Calculated properties

crystal  space group  system  functional  result  measured
Nb3Rh  Pm-3n  W substituting for Nb, 8.33% W  r2SCAN meta-GGA  cell parameter a 5.133 Å; mean dopant-site bond length (CN = 14) 2.967 Å; volume change per atom -0.879 %  -
Lu2Ti2O7  C2/m, monoclinic  -  r2SCAN meta-GGA  cell parameter a 6.603 Å; unit-cell edge length b 9.220 Å; lattice constant c 5.218 Å  -
InGa5Sb6  P-4m2, tetragonal  Al-for-Ga substitution (Al(Ga)) (site 3 of 3), 1 in 10  r2SCAN meta-GGA  cell parameter a 4.386 Å; lattice constant c 18.66 Å; mean dopant-site bond length (CN = 4) 2.678 Å; volume change per atom 0.192 %  -
In2S3  I41/amd  -  r2SCAN meta-GGA  cell parameter a 7.678 Å; lattice constant c 32.64 Å  a = 10.774 Å (β, tetragonal face-centred cell, c/a = 3.0)
Fe3PtNi4  I4/mmm  -  r2SCAN meta-GGA  cell parameter a 5.115 Å; lattice constant c 7.203 Å  -
ZnGeCS  P3m1, trigonal  -  DFT (PBEsol)  cell parameter a 3.396 Å; lattice constant c 5.988 Å; volumetric mass density 5.054 g/cc; mean nearest-neighbor separation 2.081 Å; average bond length from Ge to its 3 closest atoms 2.025 Å  -
α-MoB2  -  -  DFT (PBEsol)  cell parameter a 3.019 Å; lattice constant c 3.277 Å  a = 3.05, c = 3.113 Å (AlB2 type, high-temperature form)
scheelite-type HfGeO4  -  Ti-for-Hf substitution (Ti(Hf)), 1 in 4  r2SCAN meta-GGA  cell parameter a 4.815 Å; lattice constant c 10.47 Å; mean dopant-site bond length (CN = 8) 2.129 Å; volume change per atom -2.104 %  -